La$_4$Ag$_2$N in C2/m by r²SCAN -> 2p orbital population per N atom (occupied states) 3.9, centre of gravity of the occupied N 2p states with respect to the Fermi energy -3.11 eV
Sr6Pt2In in Immm by r²SCAN -> 5d orbital population per Pt atom (occupied states) 9.5, centre of gravity of the occupied Pt 5d states with respect to the Fermi energy -2.84 eV, 5s orbital population per In atom (occupied states) 1.7, centre of gravity of the occupied In 5s states with respect to the Fermi energy -5.06 eV, 5p orbital population per In atom (occupied states) 3.4, centre of gravity of the occupied In 5p states with respect to the Fermi energy -0.99 eV
Mo3Se4 in R-3 by r²SCAN -> 4d orbital population per Mo atom (occupied states) 5.2, centre of gravity of the occupied Mo 4d states with respect to the Fermi energy -2.52 eV, 4p orbital population per Se atom (occupied states) 4.3, centre of gravity of the occupied Se 4p states with respect to the Fermi energy -3.18 eV
CrNi$_6$Zn$_3$ in P2$_1$/m by r²SCAN -> 3d orbital population per Cr atom (occupied states) 5.1, centre of gravity of the occupied Cr 3d states with respect to the Fermi energy -2.21 eV, 3d orbital population per Ni atom (occupied states) 8.9, centre of gravity of the occupied Ni 3d states with respect to the Fermi energy -1.90 eV, 3d orbital population per Zn atom (occupied states) 10, centre of gravity of the occupied Zn 3d states with respect to the Fermi energy -7.46 eV